Simulation summary

an isolated pair of neutral Mn and Sr atoms, lowest electronic state found, head-on collision, by centre-of-mass energy / scalar-relativistic CCSD(T) (remark: not checked against measurements; less sure, as one determinant describes the pair poorly) / minimum internuclear distance at a collision energy of 3 eV 2.188 angstrom
copper in Fm3̄m, interstitial B paired with Co substituting for Cu, supercell, N_sites = 108 / PBEsol on rescaled r2SCAN geometries (remark: not checked against measurements; the lone B has another site of nearly the same energy; the functionals find different magnetic states) / binding energy (most stable structure identified, positive for attraction and negative for repulsion) 0.769 eV
Si(100)-(2×1), with one H on each dimer atom, band of the antisymmetric deformation of CH3 bonded to N (4 modes per cell) at the reacting site after the step Si-H* + Mo(NtBu)2(NMe2)2 → Si-Mo(NtBu)2(NMe2)* + HNMe2, 1.2 nm² cell / r2SCAN+rVV10 (remark: the product may have lower forms) / harmonic wavenumber of the lowest mode in the band 1458 cm-1 / harmonic frequency ω of the band's highest-frequency mode 1490 cm-1
trisilylamine adsorbed on fluorinated anatase TiO2(101), with 5.2 terminal F and 5.2 bridging F per nm², coverage 0.86 per nm², reacted: split into Si3NH7F (with F from the surface, on F) and H2 (unbound), 2 Si-H bonds opened and 1 H-H bond formed / rev-vdW-DF2//r2SCAN+rVV10 (remark: not checked against measurements; electrons probably enter the slab's conduction band, so it's sensitive to the cell and method; other products may be lower) / energy of reactive adsorption from the gas phase, negative for exothermic adsorption -1.38 eV
the CsCl-type IrAl(110) / 4 atomic planes of rock-salt TiN(001) / CsCl-type IrAl(110) junction, listed from the bottom up, matched at 7:10:7 surface cells, strained by up to 0.6%, each crystal's close-packed rows turned from the last one's by 9° then 9° / PBEsol + SOC + Landauer transport (remark: the same calculation in r2SCAN missed its lab check on sharp joins of pure metals; an idealized interface) / specific resistance 14.9 fΩ m² / mean electron reflection probability 81.9 % / ballistic Landauer conductance per unit area 0.05489 ×10¹⁵ S/m²
adsorbate-free Rh(111), C atom (in CO; bonded to O, and to 3 Rh of the surface) of the adsorbed product of the step Ni(CO)4 → Ni(CO)3* + CO*, adsorption density 1.01 nm⁻² / RPBE ΔSCF on r2SCAN+rVV10 geometries (remark: its lab check passed, but had no case like this; the product may have lower forms) / BE(C 1s) relative to the Fermi edge with single-line experimental calibration 285.22 eV
sphalerite-type ZnS with Cd occupying 33.3% of the cation sublattice, zero stress, one Zn₃₂Cd₁₆S₄₈ special quasirandom structure (SQS) / r2SCAN (remark: not checked against measurements) / energy relative to the wurtzite-type (B4) structure -4.4 meV per formula unit
wurtzite AlN in P63mc, Zr on Al's site next to a vacancy of Al, charge +1, spin 3/2, about Cs symmetry, nucleus: Zr with 5 N at 1.96 to 2.93 Å, part of the defect, 4.45 Å from the atom with the most spin / PBEsol on HSE06 geometries (remark: the ground state is unsure) / e²qQ/h (⁹¹Zr) -27.6 MHz / integrated spin magnetization in the atom's Voronoi volume 0.002 electrons
a-Ga-Zn-O (cation ratio Ga:Zn = 2:1), Ga atom (bonded to 5 O; 3.91 Å from the defect) at an O vacancy holding one H (charge +1; as H on metal; the missing O was bonded to 2 Ga and 2 Zn; nearest metals Ga at 1.7 Å, Ga at 2.2 Å, Zn at 2.5 Å, Zn at 2.5 Å and Zn at 2.9 Å) / LAK on r2SCAN geometries (remark: such values missed their lab check; a learned potential made the glass) / nuclear quadrupole coupling constant C_Q of ⁷¹Ga 28.9 MHz
β-Si3N4(10-10) with 4.5 NH2 and 4.5 NH per nm², after adsorbing 0.8 HF per nm², removal of one surface atom as NH3(g), 1.32 nm² cell / HSE06//r2SCAN+rVV10 (remark: not checked against measurements; an upper bound) / energy cost of removal at the easiest site found, with any ligands abstracted from the surface 0.25 eV
pristine β-Ga₂O₃(010), surface Ga atom (bonded to 5 O; 1.7 Å below the adsorbate-free surface's top heavy atom) beside reacted TaCl5 (split into Cl4Ta (on Ga and O) and Cl (on Ga)), adsorption density 0.73 nm⁻² / PBEsol ΔSCF on r2SCAN+rVV10 geometries (remark: its lab check passed, but had no case like this; the surface is metastable, as it has a lower form; its calibration, in a metal, may not carry over; other products may be lower) / Ga 2p3/2 binding energy (referenced to the vacuum level of the adsorbate-free surface, calibrated to one measured line) 1123.29 eV
clean low-quartz SiO₂(0001) terminated by siloxane bridges, band of the rock of CH3 bonded to Si (mixed with the antisymmetric Si-C stretch of CH3 bonded to Si; the 3rd highest in wavenumber of 3 such; 2 modes per cell) at the reacting site after the step SiMe3(NMe2) → SiMe3* + NMe2*, cell area 1.4 nm² / r2SCAN+rVV10 (remark: such values missed their lab check in r2SCAN+rVV10; the product may have lower forms) / intensity-weighted ⟨ν̃_harm⟩ 687 cm-1 / harmonic wavenumber after deuteration (H → D) 544 cm-1
3-atom Bi cluster on the Pt(111) surface, most stable flat-lying geometry / r2SCAN+rVV10 (remark: the program warned about an electronic state) / shortest Bi-Bi distance in the cluster 3.40 angstrom / d_min to surface Pt 2.62 angstrom / net Bader charge of the cluster 1.95 e / Σm_Hirshfeld over the cluster atoms (spin only) 0.0 μB / metal–support adhesion energy of the whole cluster, with the free cluster held in its adsorbed shape (positive if bound) 10.92 eV
chd* → cyclo[CH₂CHCHCHCHCH]* + H* on the (110) facet of Mo precovered with 1.8 CH₂CHCHCH₂ per square nanometre, 1.12 nm² cell, chd: 1,3-cyclohexadiene / harmonic transition-state theory on RPBE//rev-vdW-DF2 (remark: the layer has a lower arrangement that the search missed; any barrier to entering the layer is left out; may be too fast, as any rise to the separated fragments isn't counted) / log10 of the reactive sticking probability at 300 °C, assuming no blocking by the layer -0.8
InP (F-43m) with Pb on 1.56% of the In sites (3.1×10²⁰ cm⁻³), periodic array of neutral dopants, at the undoped r2SCAN+rVV10 lattice, no spin-orbit coupling / TASK on r2SCAN geometries (remark: not checked against measurements) / M_tot per dopant 0.96 μB / local magnetization on Pb 0.16 μB / mag. moment on the atoms bonded to Pb 0.46 μB
adsorbate-free Ti(0001), surface Ti atom (bonded to 2 H and 9 Ti; 0.1 Å above the adsorbate-free surface's top heavy atom) beside the adsorbed product of the step H2 → H* + H* (H2 dissociates at a bond to H), adsorption density 0.84 nm⁻² / r2SCAN+rVV10 (remark: the product may have lower forms) / bond distance R(Ti–H) 1.97 angstrom / minimum bond distance r_min(Ti–Ti) 2.80 angstrom / largest bond length d(Ti–Ti) 2.95 angstrom
monolayer NbOClI in the NbOI₂ structure with alternating Cl and I bridges and metal–metal dimers across the Cl bridges, after relaxation of an initially polar structure / HSE06 on r2SCAN+rVV10 geometries (remark: not checked against measurements) / calculated energy band gap 1.69 eV
Ti₅₄Al₃₆C₁₀ (amorphous), rapidly cooled from the liquid state / PBEsol (remark: some light atoms bonded to each other; a learned potential made the glass) / electronic DOS N(εF) per atom 0.84 states/(eV atom)
6-cation-layer free-standing (101̄0) slab of hexagonal wurtzite AlN (P63mc), 3x2 cell, bare film, La-doped at 1 Al sites, cell area 92 Å², dopants at the surface cation sites / one-shot HSE06 on r2SCAN+rVV10 orbitals and geometries (remark: not checked against measurements; the k-mesh can miss a band edge) / ionization potential (IP) at the face nearest the dopants 5.27 eV / IE (face away from the dopants) 6.37 eV / electron affinity of the surface near the dopants 1.61 eV / surface electron affinity on the side of the slab furthest from the dopant atoms 2.71 eV / calculated energy band gap (counting any surface states) 3.66 eV
tantalum hemicarbide in P3̄m1, N bound to the C vacancy, N coordinated by 6 Ta / PBEsol on rescaled r2SCAN geometries (remark: not checked against measurements) / binding energy of interstitial nitrogen to the vacancy excluding ZPE (positive for attraction) 2.93 eV / trapping energy of interstitial nitrogen at the vacancy (positive if trapping is favourable, including r2SCAN zero-point energy) 2.93 eV
slab of orthorhombic Hf₀.₅Zr₀.₅O₂ between the (001) faces of two tungsten electrodes, with a further 6.0 O atoms per square nanometre, added N atom (bonded to 2 W at 1.94 to 2.08 Å and 1 Hf at 2.14 Å; 1.3 Å outside the electrode's outer plane that the polarization points away from) at N on O's site (1.3 Å outside the electrode's outer plane that the polarization points away from) in a stack / r2SCAN (remark: one small model of the interface; the stack has a lower, rebuilt form) / ground-state QTAIM charge of N -1.50 e
monoclinic hafnium oxide in P2₁/c, defect pair of a Si-for-Hf substitution and a Sn-for-Hf substitution, lowest-energy configuration for each charge state / DD-r2SCAN (remark: the supercell may bias an open shell's anisotropy; not checked against measurements) / biaxial strain coefficient of the formation energy ((001) plane, tensile strain positive) in charge state +1, Fermi energy at the valence-band maximum 141 meV/% / strain derivative of the defect formation energy under uniaxial tension along [100], charge state +1, Fermi level at the VBM 56 meV/%
ordered Hf₀.₅Zr₀.₅O₂ in Pc, defect pair of a F-for-O substitution and a W-for-Hf substitution, polar orthorhombic phase, Hf and Zr in alternate (001) planes, charge -1, spin 1, on the O site with 2 Hf and 1 Zr at a mean 2.11 Å, about C1 symmetry / DD-PBE0 on HSE06 geometries / integrated spin density summed over all F sites 0.04 electrons / integrated spin density summed over all Hf sites 0.05 electrons / integrated spin density summed over all O sites 0.39 electrons / integrated spin density summed over all W sites 1.55 electrons / integrated spin density summed over all Zr sites -0.03 electrons
4H-silicon carbide, defect pair of an Al-for-Si substitution and Si on the C site, 4H polytype, charge 0, spin 1/2, on the quasi-cubic site of C and the quasi-cubic site of Si, about C3v symmetry, nucleus: Si with 4 C at 1.90 Å, 3.2 Å from the atom with the most spin / HSE06 (remark: the isotropic part lacks core polarization) / isotropic part of the ²⁹Si hyperfine tensor -24.4 MHz / anisotropic part b of the silicon-29 hyperfine interaction (where A∥ = a + 2b) -0.32 MHz